DFT results

Within scalar-relativistic r²SCAN, an isolated system of two neutral sodium atoms (lowest electronic state found) is found to have a highest occupied molecular orbital energy at a separation of 0.35 Å of -5.92 eV, a highest occupied molecular orbital energy at a separation of 0.4 Å of -5.78 eV, a highest occupied molecular orbital energy at a separation of 0.45 Å of -5.75 eV, a highest occupied molecular orbital energy at a separation of 0.5 Å of -5.47 eV, a highest occupied molecular orbital energy at a separation of 0.6 Å of -4.83 eV and a highest occupied molecular orbital energy at a separation of 0.7 Å of -4.07 eV.